With PBEsol+DMFT, we obtain for a (010)-oriented surface of monoclinic Ir$_2$MnTe$_6$ (iridium manganese telluride) in C2/m (5.9 Å slab) a long-time d-shell moment in the paramagnet (maximum over sites) of 3.914 μB and a maximum instantaneous local moment of a d shell of 4.009 μB.
With hybrid DFT (HSE06), we obtain for a (010)-oriented surface of orthorhombic HfTa$_2$C$_2$ (hafnium tantalum carbide) in Immm (6.5 Å slab) an E$_{vac}$ − E$_F$ of 3.7 eV.
Calculations on a (100)-oriented surface of tetragonal FrLiMgTe$_2$ (francium lithium magnesium telluride) in I$\bar{4}$m2 (6.9 Å slab) with r²SCAN+D3(BJ)-ATM yield a surface energy σ of 0.6 J/m^2.
Calculations on a neutral native In interstitial (In$_{i}$) in orthorhombic Au-Ag-In-Sn compound Au$_7$AgIn$_6$Sn$_2$ in Pmm2 (supercell size: 32 atoms) with DFT (PBEsol) yield an electronic DOS in a window of about ±0.4 eV centered on the Fermi energy of 0.314 states/eV per atom.
With DFT (r2SCAN), we obtain for the (001) surface of Zr2Sn in Pnma (4.6 Å film) a surface energy σ of 1.7 J/m^2.
With DFT (PBEsol), we obtain for Pd replacing Ge (Pd$_{Ge}$) in thortveitite-type In$_2$Ge$_2$O$_7$ in C2/m (1 out of 6) a substitutional energy of 6.0 eV.
Calculations on a (010)-oriented surface of monoclinic Ti-Ta-Mn compound Ti$_4$TaMn in C2/m (4.4 Å slab) with DFT (r2SCAN) yield a surface energy σ of 2.2 J/m^2.
With PET-MAD-S 1.6 (machine-learned potential), we obtain for triclinic Pd$_2$Sn$_2$Te$_7$Se in P1 a bulk modulus of 25 GPa.
Calculations on a (11$\bar{2}$0)-oriented surface of hexagonal CaNiSi$_2$ (calcium nickel silicide) in P6$_3$/mmc (3.8 Å slab) with hybrid DFT (HSE06) yield a theoretical energy band gap of 0.0 eV.
With r²SCAN+rVV10, we obtain for a (101)-oriented surface of tetragonal Sc-Pd-Ni compound Sc$_3$PdNi$_2$ in P4/mmm (12.0 Å slab) an E$_{vac}$ − E$_F$ of 3.6 eV.
Calculations on P replacing O (P$_{O}$) in quadruple perovskite LaRu$_4$Cu$_3$O$_{12}$ (1 out of 24) with DFT (r2SCAN) yield an a of 7.516 angstrom, a mean dopant-site bond length (CN = 3) of 2.097 angstrom and a volume change per atom of 2.616 %.
Calculations on a (001)-oriented surface of orthorhombic KLiO (potassium lithium oxide) in Cmce (9.6 Å slab) with DFT (r2SCAN) yield a theoretical minimum direct band gap of 2.524 eV.
With DFT (PBEsol), we obtain for a neutral Hf vacancy defect (Vac$_{Hf}$) in tetragonal Hf-Pd-Sn compound Hf$_2$Pd$_9$Sn in P4/mmm (supercell size: 24 atoms) an electronic DOS in a window of about ±0.4 eV centered on the Fermi energy of 0.614 states/eV per atom.
Calculations on a (11$\bar{2}$0)-oriented surface of trigonal CsCdTlCl$_6$ (cesium cadmium thallium chloride) in P312 (6.8 Å slab) with DFT (r2SCAN) yield an electron affinity χ of 5.2 eV.
Calculations on a (001) film of LaSn (about 13 Å thick, with Sr for the outermost La) with hybrid DFT (HSE06) yield an E$_{vac}$ − E$_F$ of 3.2 eV.
Calculations on Cr replacing Ge (Cr$_{Ge}$) in tetragonal Hf$_3$Ge$_2$ (hafnium germanide) in P4/mbm (1 out of 12) with DFT (r2SCAN) yield an a of 7.117 angstrom, a lattice constant c of 3.701 angstrom, a mean dopant-site bond length (CN = 9) of 2.726 angstrom and a volume change per atom of 0.025 %.